Formula	Case	Theory	Remark	Infrared intensity per cell for polarization perpendicular to the surface [km/mol]
a-SiO₂ surface at a coverage of 4.1 OH/nm²	band of the antisymmetric C-H stretch of CH2 bonded to C and N (2 modes per cell) at the reacting site after the step O-H* + SiMe3(NEt2) → O-SiMe2(NEt2)* + CH4, simulation cell of 1.5 nm²	DFT-PBEsol	not checked against measurements; one small patch, and a learned potential made the glass; the product may have lower forms	3.1